Computed values

Rh(111) (clean surface), F atom (bonded to Mo; F-Mo 1.85 Å) of intact adsorbed MoF6, adsorption density 1.01 nm⁻² by r2SCAN ΔSCF on r2SCAN+rVV10 geometries (remark: not checked against measurements) -> core-level F 1s binding-energy shift (relative to F bonded to Mo in gaseous MoF6, after adding the adsorbate-free surface's work function) -4.60 eV, initial-state part of the F 1s shift (relative to F bonded to Mo in gaseous MoF6, after adding the adsorbate-free surface's work function) -1.96 eV, final-state (screening) part of the F 1s shift (relative to F bonded to Mo in gaseous MoF6, after adding the adsorbate-free surface's work function) -2.64 eV
monoclinic hafnium dioxide (space group P2₁/c, monoclinic), phosphorus incorporated on the oxygen sublattice (PO), O site with 3 Hf ligands, mean bond length 2.08 Å, net spin moment 1 μB when the charge is +6 and 0 μB when it is +5, metastable geometry at charge +5 by DD-r2SCAN (remark: it has rearranged away from the named sites; one charge is never the lowest (negative U); an unsure charge correction; such values missed their lab check) -> relaxation energy (charge +6, from the geometry of charge +5) 2.24 eV, relaxation energy (charge +5, from the geometry of charge +6) 2.30 eV
bare Ru(0001) slab, reaction SiMe3Cl → SiC2H6* + CH3* + Cl* (SiMe3Cl = chlorotrimethylsilane), slab cell with a surface area of 1.01 nm² by r2SCAN+rVV10 -> Si-Cl distance at the transition state (a bond that the reaction breaks) 2.42 Å, lower bound on the transition state's imaginary frequency 165 cm-1
Σ21 (541)[-111] symmetric tilt grain boundary in bcc Fe by DFT-r2SCAN (remark: r2SCAN probably overstates its magnetism) -> shortest Fe-Fe distance 2.29 Å
asymmetric 43.2° grain boundary (5 -8 4)/(-10 -2 1) (Σ35) in fluorite AuAl2 by PBEsol + Landauer transport (remark: the same calculation in r2SCAN missed its lab check on pure metals' clean boundaries; may not be converged) -> specific resistance 1.08 fΩ m², mean electron reflection probability 44.6 %, Landauer conductance per area 0.4128 ×10¹⁵ S/m²
RhHCl + H channel of gas-phase RhH₂Cl dissociation by r2SCAN-D4//ωB97X-D3(BJ) (remark: not checked against measurements; a species has a lower, rearranged form) -> bond dissociation energy at 0 K 2.82 eV
cleavage of chain-like *C6 into *CCCC and *C2 on the Si-terminated (111) facet of NiSi₂, chain-C6: a chain of bare carbon atoms by harmonic transition-state theory on RPBE//rev-vdW-DF2 (remark: the surface itself rearranges) -> log10 of the forward rate constant in s⁻¹ (200 °C) -4.5, log10 of the forward rate constant in s⁻¹ (300 °C) -1.2, log10 of the forward rate constant in s⁻¹ (400 °C) 1.1, log10 of the backward rate constant in s⁻¹ (300 °C, per site at unit coverages) 6.0
amorphous In-Ga-Zn-O (In:Ga:Zn = 1:4:1), 11 O atoms (those within 4 Å of the defect) at an O vacancy (charge +2; the missing O was bonded to 1 In and 2 Ga; nearest metals In at 2.2 Å, Ga at 2.7 Å, Ga at 2.8 Å, In at 3.3 Å and Ga at 3.5 Å) by DFT-r2SCAN (remark: not checked against measurements; a learned potential made the glass; without the cell's charged background, about 0.2 eV higher per unit of positive charge) -> mean initial-state O 1s binding-energy shift (relative to the same atoms without the defect) 0.13 eV
V_O near the HfO₂/Si(001) interface, 1.0 Å into the amorphous HfO2 from interface 2, the lower (001) face of Si against HfO2, at a site bonded to 1 Hf + 1 Si by DFT-r2SCAN (remark: one site in one model; one charge is only metastable; a lower structure may be missing; the same calculation in HSE06 missed its lab check) -> transition level above valence band of Si (+2/+1) -0.31 eV
the reaction 2 Al(CH3)3(g) + 5 MoO2Cl2(g) → Mo(s) + 4 MoOCl2(g) + 2 AlCl(g) + 6 CO(g) + 9 H2(g) by CCSD(T) with measured sublimation enthalpies -> reaction enthalpy at 298 K 13.89 eV
amorphous WO₃ with 4.1 × 10¹⁴ OH/cm² (model of W native oxide), reaction MoCl5 → MoCl4* + Cl* at a full inhibitor layer of butanethiol (bound by BuSH + OH* → C4H9S* + H2O; 4.1 per nm²), less one molecule per cell,, slab cell with a surface area of 1.46 nm² by optB88-vdW//r2SCAN+rVV10 (remark: not checked against measurements; from a constrained structure, not a true saddle; one patch of a glass that a learned potential made) -> transition-state energy (relative to the separated reactants) -0.09 eV, activation barrier (from the adsorbed state) 1.46 eV, shift of the transition-state energy by the inhibitor (inhibited less uninhibited surface, each at its best site) 0.73 eV
clean (001) surface of GaAs in the β2(2×4) structure, reaction AsH2C(CH3)3(g) → AsHC(CH3)3* + H* (dissociative adsorption; AsHC(CH3)3 goes to the Ga atom and H to the As atom) at a threefold atom at the trench's edge and the dimer atom that it bears (bare Ga and bare As), lateral cell area of 2.55 nm² by transition-state theory on HSE06-D3(BJ)//r2SCAN+rVV10 (remark: r2SCAN+rVV10 missed its lab check on barriers) -> log10 of the rate constant of crossing the barrier in s⁻¹ (from the adsorbed state, 400 °C) 4.6, log10 of the rate constant of crossing the barrier in s⁻¹ (from the adsorbed state, 550 °C) 6.2, log10 of the rate constant of crossing the barrier in s⁻¹ (from the adsorbed state, 700 °C) 7.2
non-crystalline Al₂O₃ layer over a non-crystalline InGaZnO₄ underlayer, O atom (bonded to 1 H at 1.00 Å, 1 Sn at 1.97 Å and 1 Zn at 2.03 Å; bonded to the added H and Sn; 0.6 Å into the amorphous InGaZnO4 from the interface) at Sn on Ga's site with added H (charge +2; 0.5 Å into the amorphous InGaZnO4 from the interface) in a stack by HSE06 ΔSCF (remark: atoms' shifts narrowly missed their lab check; one small model of the interface; includes a wider rearrangement of the stack; atoms move off their sites) -> core-level O 1s binding-energy shift (relative to the mean line inside the amorphous InGaZnO4 without the defect) 1.64 eV
Ir(111) with 3.9 O/nm² on the terrace, etch step *IrO + *O → IrO2(g) (the Ir is an adatom, and takes O from the terrace), A = 1.02 nm² per surface cell by transition-state theory on rev-vdW-DF2//r2SCAN+rVV10 (remark: not checked against measurements; a higher saddle may lie on the way; the products lie above the transition state) -> log10 of the rate constant of crossing the barrier in s⁻¹ (25 °C) 0.8, log10 of the rate constant of crossing the barrier in s⁻¹ (250 °C) 6.1, log10 of the rate constant of crossing the barrier in s⁻¹ (600 °C) 8.9
4H-carborundum, arsenic–oxygen defect pair (As_Si–Oᵢ), 4H polytype, charge +1, on the Si site with 4 C at 1.88 to 1.89 Å and the C site with 4 Si at 1.88 to 1.90 Å, atom: As with 4 C at 1.89 to 1.93 Å, part of the defect by r2SCAN ΔSCF (remark: such values missed their lab check) -> core-level As 3d binding-energy shift (relative to As on Si's site at charge +1) -0.15 eV, initial-state part of the As 3d shift (relative to As on Si's site at charge +1) -0.15 eV, final-state (screening) part of the As 3d shift (relative to As on Si's site at charge +1) 0.00 eV
alpha-quartz SiO2 (space group P3221), interstitial N, charge -1, C1 symmetry, local vibrational mode: the only one, mainly a stretch of O-N, in a phonon gap by DFT-r2SCAN (remark: its lab check passed, but had no case like this) -> harmonic wavenumber 989 cm-1, harmonic wavenumber (¹⁵N in place of ¹⁴N at the defect's N) 972 cm-1, harmonic wavenumber (¹⁸O in place of ¹⁶O at an O 1.46 Å from the defect's N) 969 cm-1
the 180° domain wall on (10-10) in wurtzite CuI, the zigzag inversion boundary IDB*, at -3% biaxial strain across the polar axis by r2SCAN+rVV10 (remark: not checked against measurements; small changes of the gap are unreliable) -> calculated band gap (of a single domain, on the supercell's k-mesh) 1.72 eV, calculated band gap (with the walls, on the supercell's k-mesh) 1.65 eV, valence band edge relative to a single domain's -0.06 eV, conduction band edge relative to a single domain's -0.13 eV
L10 TiGa (space group P4/mmm), (001) top surface, current in that plane and perpendicular to [100], single crystal with fully diffuse surfaces by r2SCAN + a Boltzmann size-effect model (remark: not checked against measurements; its bulk resistivity comes from a calculation that missed its lab check) -> thin-film resistivity at 295 K (5 nm thick) 16.7 μΩ cm, thin-film resistivity at 295 K (10 nm thick) 14.3 μΩ cm, thin-film resistivity at 295 K (20 nm thick) 13.1 μΩ cm
an isolated pair of neutral Sb and Lu atoms, lowest electronic state found, classical scattering by the repulsive part of the potential, by centre-of-mass energy by scalar-relativistic CCSD(T) (remark: not checked against measurements) -> momentum-transfer cross section (at 100 eV) 5.61 Å²
wurtzite GaN with Be on 8.33% of the cation sites and Ti on 8.33% of the cation sites, stress-free, one quasi-random Ga40Be4Ti4N48 cell by r2SCAN+rVV10 -> mean Bader charge of Ga 1.66 e, mean Bader charge of Be 1.73 e, mean Bader charge of Ti 2.04 e, mean Bader charge of N -1.70 e
HfZrO4 (space group P21), As on Hf's site, an ordered alloy by DFT-HSE06 (remark: this method missed its lab check) -> highest stable charge 1 e, lowest stable charge -1 e
short-circuited Pt(001)/PbTiO₃(001)/Pt(001) capacitor with a tetragonal P4mm film, ferroelectric thickness 17 cation layers, PbO terminal planes, -2% strain along both in-plane axes, fcc platinum contacts strained to match the film, ideally abrupt interfaces, one domain by TASK on r2SCAN+rVV10 geometries (remark: not checked against measurements) -> out-of-plane electric field in the film (negative if it opposes the polarization) -2.4 MV/cm
a 5-atom Ag cluster on bare TiN(100), lowest flat-lying form by r2SCAN+rVV10 -> shortest Ag-Ag distance within the cluster 2.67 Å, shortest distance to a surface N atom 2.51 Å, net Bader charge on the cluster -0.57 e, net Hirshfeld spin moment on the cluster 0.0 μB, adhesion energy against the free cluster frozen in this shape (positive if bound) 4.02 eV
amorphous In-Ga oxide (In:Ga = 3:1), O atom (bonded to 4 In at 2.16 to 2.30 Å), defect-free, quenched sample 3 by LAK on r2SCAN geometries (remark: such values missed their lab check; a learned potential made the glass) -> quadrupole coupling C_Q of ¹⁷O 1.48 MHz
(0001) surface of β-Si₃N₄ bearing 6.0 NH₂ and 6.0 NH per square nanometer, band of the symmetric N-H stretch of weakly hydrogen-bonded NH2 bonded to Si (5 modes per cell) at the reacting site before the step N-H* + Hf(NEtMe)4 → N-Hf(NEtMe)3* + HNEtMe, A_cell = 1.5 nm² by r2SCAN+rVV10 (remark: such values missed their lab check in r2SCAN+rVV10) -> harmonic wavenumber (intensity-weighted mean) 3498 cm-1, harmonic wavenumber with D in place of H 2529 cm-1
aqueous reaction between the HF₂⁻ anion and Si(CH₂SiH₃)F₂-CH₂SiH₃ (a cluster analogue of SiC or SiCO) that breaks the Si–C linkage, microsolvated by 3 extra waters, 1 mol/L etchant, associative route by ωB97M-V/C-PCM//B3LYP-D4 (remark: this method missed its lab check) -> Gibbs energy of the reactant complex relative to the separated reactants (25 °C) 36.5 kJ/mol, Gibbs energy of the first transition state relative to the separated reactants (Si-F forms, 25 °C) 46.4 kJ/mol, Gibbs energy of the intermediate relative to the separated reactants (adduct, 25 °C) 25.2 kJ/mol, Gibbs energy of the second transition state relative to the separated reactants (Si-C breaks and H transfer, 25 °C) 148.2 kJ/mol, Gibbs energy of the product complex relative to the separated reactants (25 °C) -85.1 kJ/mol
alpha-Al2O3 (space group R-3c), Br on O's site, charge +1, no free-carrier scattering, 1e20 defects/cm³ by HSE06 (partly with r2SCAN force constants) + T-matrix and Boltzmann transport (remark: the same calculation in r2SCAN missed its lab check on dopants that give free carriers; the defect's scattering is probably a little low) -> mean phonon-defect scattering rate from the force-constant change alone (2 THz) 0.58 ns⁻¹, mean phonon-defect scattering rate from the force-constant change alone (3 THz) 3.4 ns⁻¹, mean phonon-defect scattering rate from the force-constant change alone (4 THz) 13 ns⁻¹, mean phonon-defect scattering rate from the force-constant change alone (6 THz) 180 ns⁻¹, mean phonon-defect scattering rate from the force-constant change alone (8 THz) 170 ns⁻¹, mean phonon-defect scattering rate from the force-constant change alone (12 THz) 180 ns⁻¹
IrF₃ + H channel of gas-phase IrHF₃ dissociation by r2SCAN-D4//ωB97X-D3(BJ) (remark: not checked against measurements) -> bond dissociation energy at 0 K 2.55 eV
monoclinic zirconium oxide, carbon–hydrogen defect pair (C_O–Hᵢ), charge +3, at a 3-fold site of O, C1 symmetry, local vibrational mode: the 3rd highest of 5, a bend or wag of H across its bond to C by RPBE at r2SCAN's lattice -> harmonic wavenumber 1120 cm-1
the reaction RhH(PF3)4(g) + SiH4(g) → RhSi(s) + 4 PF3(g) + 5/2 H2(g) by optB88-vdW//rev-vdW-DF2 (remark: this method missed its lab check, putting depositions too far uphill) -> electronic reaction energy 0.22 eV, reaction free energy with each gas at 1 bar (200 °C) -3.11 eV, reaction free energy with each gas at 1 bar (300 °C) -3.73 eV, reaction free energy with each gas at 1 bar (400 °C) -4.35 eV
stack of MoS2, WS2 and WS2 (bottom to top) in AbA BcB AbA stacking, stacking sequence read from the bottom up, capital letters denote anions, lattice-matched by strain by r2SCAN+rVV10 (remark: not checked against measurements) -> lattice constant 3.173 Å, biaxial strain of the MoS2 layer 0.05 %, biaxial strain of the WS2 layer -0.02 %, interlayer binding energy (per interface) 21.93 meV/Å², electrostatic potential step (vacuum above minus below) 31.2 mV, out-of-plane 2D polarization (positive upward) 0.276 pC/m
interstitial H in a non-crystalline In-Ga-Sn mixed oxide (In:Ga:Sn = 4:1:1 by moles of metal), two H–In bonds (1.80 Å, 1.89 Å), first O neighbour of H at 2.43 Å, defect in the -1 charge state by DFT-r2SCAN (remark: a learned potential made the glass; this method's wavenumbers just missed their lab check) -> highest harmonic wavenumber of H 1697 cm-1, Bader charge of H -0.41 e